| formula | symmetry | case | theory | normalized kinetic energy distribution (KED) weight in the mode for a neighboring N atom 2.20 Å away from the defect's Na | fractional contribution to the mode's kinetic energy from the larger contributor of 2 nitrogen atoms 2.19 Å from the defect's sodium | fractional contribution to the mode's kinetic energy from the smaller contributor of 2 nitrogen atoms 2.19 Å from the defect's sodium | fraction of the mode's kinetic energy localized on the defect's Na atom | normalized kinetic energy distribution (KED) weight in the mode for a neighboring N atom 2.22 Å away from the defect's Na |
|---|---|---|---|---|---|---|---|---|
| wurtzite GaN | P63mc | Na on Ga's site, charge -1, Cs but nearly C3v symmetry, local vibrational mode: the 7th highest of 8, mostly of atoms other than the defect's Na, in a phonon gap | DFT-r2SCAN | 0.33 | 0.18 | 0.16 | 0.07 | 0.03 |